First-principles data

monoclinic KLiH₂Te₂ [Pm] by DFT-PBE -> hole mass (harmonic mean over directions) 0.798 m_e
hexagonal NaNbSe₂ [P6₃/mmc], biaxially strained by +2.4% in the (0001) plane, cell otherwise fixed by DFT (LDA) -> hole mass (harmonic mean over directions) 0.723 m_e
rhombohedral Cs₄SnGeCl₁₂ [R3̄m] by DFT-PBEsol (remark: doubtful) -> hole mass (harmonic mean over directions) 2.170 m_e
trigonal GaAlAs₂ [P3m1], biaxially strained by +3.6% in the (0001) plane, cell otherwise fixed by DFT-PBEsol -> hole mass (harmonic mean over directions) 0.102 m_e
triclinic YTaBr₂Cl₆ [P1], +1% uniaxial strain parallel to [001] by DFT-PBE (remark: doubtful) -> hole mass (harmonic mean over directions) 2.437 m_e
Sb4S3Se3 [Pm], +0.5% uniaxial strain along [010] by DFT (LDA) -> hole mass (harmonic mean over directions) 0.934 m_e
tetragonal TaSbO₅ [I4mm], under 20 GPa by LAK (remark: doubtful) -> hole mass (harmonic mean over directions) 1.473 m_e
orthorhombic WMo₃Te₈ [Imm2], under 1.5 GPa by rev-vdW-DF2 -> hole mass (harmonic mean over directions) 1.470 m_e
rhombohedral silver(I) orthoborate [R3̄c], ε_biax = +0.75% in the (0001) plane by DFT-PBE (remark: doubtful) -> hole mass (harmonic mean over directions) 3.017 m_e
tetragonal WMoO₆ [P4cc], ε_biax = -2% in the (110) plane by revPBE (remark: doubtful) -> hole mass (harmonic mean over directions) 1.777 m_e
tetragonal Cs₂SrV₄O₁₂ [P4/mmm] by TPSS -> hole mass (harmonic mean over directions) 2.815 m_e
orthorhombic GaAlB₂N₄ [Amm2], -1% uniaxial strain parallel to [100] by DFT-PBEsol -> hole mass (harmonic mean over directions) 0.628 m_e, energy relative to the unstrained cell 1.386 meV/atom, uniaxial stress, positive in tension -5.132 GPa